DFT results

compound & symmetry & case & method & remark & result \\
\hline
tetragonal copper vanadium sulfide Cu$_{2}$VS$_{4}$ & P$\bar{4}$2m, #111 & - & DFT-LDA & - & N(E) within ~0.2 eV of E$_{F}$ 0.723 states/eV per atom \\
B19 IrMo & Pmma, #51 & -2% uniaxial strain parallel to [001] & r²SCAN & - & N(E) within ~0.2 eV of E$_{F}$ 0.633 states/eV per atom; average Fermi velocity 6.103 10⁵ m/s; σ$_{uniaxial}$ (tensile > 0) -10.57 GPa \\
tetragonal silver cadmium vanadium telluride Ag$_{2}$CdVTe$_{4}$ & I$\bar{4}$2m, #121 & -0.5% uniaxial strain parallel to [001] & GGA-PBEsol & - & N(E) within ~0.2 eV of E$_{F}$ 0.380 states/eV per atom; DOS spin polarization near E$_{F}$ 98.67 %; maximum site-projected spin moment 1.204 μB; total energy per atom referenced to zero strain 0.018 meV atom⁻¹; σ$_{uniaxial}$ (tensile > 0) -0.087 GPa \\
orthorhombic Zr$_{4}$CN & Cmmm, #65 & (010) plane strained biaxially by -2% & GGA-PBEsol & - & N(E) within ~0.2 eV of E$_{F}$ 0.618 states/eV per atom; total energy per atom referenced to zero strain 15.77 meV atom⁻¹; average in-plane stress (tensile positive) -8.091 GPa \\
cubic chromium vanadium cobalt silicide CrVCoSi & F$\bar{4}$3m, #216 & - & GGA-PBEsol & - & N(E) within ~0.2 eV of E$_{F}$ 0.414 states/eV per atom; average Fermi velocity 1.522 10⁵ m/s; arithmetic mean of the Voigt and Reuss shear moduli 117.7 GPa; VRH-averaged elastic modulus E 305.6 GPa; second-order elastic constant C$_{11}$ 419.5 GPa; second-order elastic constant C$_{12}$ 169.6 GPa \\
orthorhombic intermetallic SrPtZn$_{2}$Ga & Imm2, #44 & - & r2SCAN+SOC & - & N(E) within ~0.2 eV of E$_{F}$ 0.424 states/eV per atom \\
ScHfZnIn & P4mm & - & MS0 & - & N(E) within ~0.2 eV of E$_{F}$ 0.682 states/eV per atom; average Fermi velocity 2.623 10⁵ m/s \\
W2Ir3Zn & P4/mmm & - & HISS & - & N(E) within ~0.2 eV of E$_{F}$ 0.327 states/eV per atom \\
LaPd2Al3 & P6/mmm & - & MS-PBEl & - & N(E) within ~0.2 eV of E$_{F}$ 0.467 states/eV per atom \\
rhombohedral ordered In$_{1.5}$Al$_{0.5}$Se$_{3}$ & R3, #146 & (0001) plane strained biaxially by +0.75% & DFT-LDA & - & N(E) within ~0.2 eV of E$_{F}$ 0.133 states/eV per atom \\
Ti4GaC2P & P-6m2 & - & HSE & - & N(E) within ~0.2 eV of E$_{F}$ 0.382 states/eV per atom \\
monoclinic silver germanide Ag$_{5}$Ge & C2/m, #12 & - & BEEF-vdW & - & N(E) within ~0.2 eV of E$_{F}$ 0.324 states/eV per atom \\
cubic Y$_{4}$NO$_{3}$ & Pm$\bar{3}$m, #221 & - & r²SCAN & - & N(E) within ~0.2 eV of E$_{F}$ 0.277 states/eV per atom \\
trigonal AlInBSb$_{3}$ & P3m1, #156 & - & GGA-PBEsol & - & N(E) within ~0.2 eV of E$_{F}$ 0.113 states/eV per atom; arithmetic mean of the Voigt and Reuss shear moduli 27.43 GPa; VRH-averaged elastic modulus E 70.74 GPa; second-order elastic constant C$_{11}$ 86.51 GPa; second-order elastic constant C$_{12}$ 35.88 GPa; second-order elastic constant C$_{13}$ 33.63 GPa \\
cubic intermetallic Mn$_{3}$Co & Pm$\bar{3}$m, #221 & - & DFT-LDA & doubtful & N(E) within ~0.2 eV of E$_{F}$ 1.319 states/eV per atom; average Fermi velocity 2.912 10⁵ m/s \\
Y2AuAg & Fm-3m & - & r2SCAN+SOC & - & N(E) within ~0.2 eV of E$_{F}$ 0.529 states/eV per atom; average Fermi velocity 4.600 10⁵ m/s \\
trigonal tantalum silicide Ta$_{2}$Si & P$\bar{3}$m1, #164 & (10$\bar{1}$0) biaxial strain, ε$_{∥}$ = -3%, ε$_{⊥}$ = 0 & HSE & - & N(E) within ~0.2 eV of E$_{F}$ 0.289 states/eV per atom; average Fermi velocity 5.641 10⁵ m/s; total energy per atom referenced to zero strain 43.61 meV atom⁻¹; average in-plane stress (tensile positive) -14.23 GPa \\
fluorite-type In$_{2}$Pt & - & (111) biaxial strain, ε$_{∥}$ = +2.4%, ε$_{⊥}$ = 0 & BLYP & - & N(E) within ~0.2 eV of E$_{F}$ 0.511 states/eV per atom; average Fermi velocity 8.252 10⁵ m/s; total energy per atom referenced to zero strain 10.53 meV atom⁻¹; average in-plane stress (tensile positive) 2.676 GPa \\
tetragonal Al$_{4}$AsS$_{3}$ & I4/mmm, #139 & - & HSE & - & N(E) within ~0.2 eV of E$_{F}$ 0.297 states/eV per atom \\
tetragonal intermetallic RuRhGa$_{2}$ & P4/mmm, #123 & - & DFT-LDA & - & N(E) within ~0.2 eV of E$_{F}$ 0.367 states/eV per atom; average Fermi velocity 5.906 10⁵ m/s \\
cubic intermetallic CaMgAgGa & F$\bar{4}$3m, #216 & - & PBEsol+SOC & - & N(E) within ~0.2 eV of E$_{F}$ 0.480 states/eV per atom; average Fermi velocity 7.341 10⁵ m/s \\
rhombohedral Ga$_{3}$InAsSb$_{3}$ & R3m, #160 & (0001) biaxial strain, ε$_{∥}$ = -4.5%, ε$_{⊥}$ = 0 & HSE & - & N(E) within ~0.2 eV of E$_{F}$ 0.028 states/eV per atom; total energy per atom referenced to zero strain 52.77 meV atom⁻¹; average in-plane stress (tensile positive) -7.182 GPa \\
cubic intermetallic ZrRhCo$_{4}$ & F$\bar{4}$3m, #216 & - & HSE & - & N(E) within ~0.2 eV of E$_{F}$ 0.549 states/eV per atom; DOS spin polarization near E$_{F}$ -35.95 %; maximum site-projected spin moment 2.009 μB \\
trigonal zirconium carbide Zr$_{3}$C$_{2}$ & P$\bar{3}$m1, #164 & - & DFT-LDA & - & N(E) within ~0.2 eV of E$_{F}$ 0.471 states/eV per atom \\
A15 V3Au & Pm-3n & +0.8% biaxial strain in the (110) plane & GGA-PBEsol & - & N(E) within ~0.2 eV of E$_{F}$ 1.753 states/eV per atom; total energy per atom referenced to zero strain 1.556 meV atom⁻¹; average in-plane stress (tensile positive) 2.301 GPa \\
cubic intermetallic Ni$_{2}$AuAg & Fm$\bar{3}$m, #225 & - & LDA (VWN) & - & N(E) within ~0.2 eV of E$_{F}$ 1.543 states/eV per atom; average Fermi velocity 1.764 10⁵ m/s; DOS spin polarization near E$_{F}$ -35.26 %; maximum site-projected spin moment 0.169 μB \\
cubic thallium vanadium fluoride Tl$_{2}$VF$_{6}$ & Fm$\bar{3}$m, #225 & uniaxially strained by +1.6% along [111], zero transverse strain & optB88-vdW & doubtful: the average over energy may be far from the value at the Fermi level itself, and can even change the other way & N(E) within ~0.2 eV of E$_{F}$ 0.876 states/eV per atom \\
tetragonal intermetallic BaAu$_{2}$Ga$_{2}$ & I4/mmm, #139 & +1.5% uniaxial strain parallel to [001] & HSE12 & - & N(E) within ~0.2 eV of E$_{F}$ 0.428 states/eV per atom; total energy per atom referenced to zero strain 0.631 meV atom⁻¹; σ$_{uniaxial}$ (tensile > 0) 0.542 GPa \\
VMoSb4 & Cm & - & GGA-PBEsol & - & N(E) within ~0.2 eV of E$_{F}$ 0.572 states/eV per atom; arithmetic mean of the Voigt and Reuss shear moduli 68.78 GPa; VRH-averaged elastic modulus E 171.0 GPa; Poisson's ratio (Hill) 0.243; speed of sound (longitudinal, polycrystalline) 4.875 km/s; polycrystalline transverse sound velocity 2.840 km/s \\
Ga4SeTe5 & R-3m & on the lattice of Sb4SeTe5 & optB88-vdW & - & N(E) within ~0.2 eV of E$_{F}$ 0.716 states/eV per atom \\
cubic intermetallic CrFe$_{4}$Pd & F$\bar{4}$3m, #216 & - & HSE & - & N(E) within ~0.2 eV of E$_{F}$ 0.257 states/eV per atom; DOS spin polarization near E$_{F}$ 2.46 %; maximum site-projected spin moment 3.866 μB \\
CsCl-type LaAg & Pm-3m & - & GGA-PBEsol & - & N(E) within ~0.2 eV of E$_{F}$ 1.057 states/eV per atom; average Fermi velocity 4.727 10⁵ m/s; direction-averaged Drude plasma frequency 5.214 eV; directionally averaged resistivity–mean free path product 10.07 10⁻¹⁶ Ω m² \\